Calculated properties

| crystal | symmetry | case | functional | remark | ¹⁷⁷Hf HFC principal value Aii (lowest in magnitude) [MHz] | ¹⁷⁷Hf HFC principal value Aii (second largest in magnitude) [MHz] | ¹⁷⁷Hf principal hyperfine coupling constant (largest in magnitude) [MHz] |
|---|---|---|---|---|---|---|---|
| monoclinic hafnia | P21/c | Rh_i, charge +2, spin 1/2, about Ci symmetry, nucleus: Hf with 7 O at 2.04 to 2.24 Å, 7.03 Å from the atom with the most spin, mean of 2 alike | HSE06 | hardly checked against measurements for such a metal; the isotropic part lacks core polarization | 1.48 | 1.53 | 1.80 |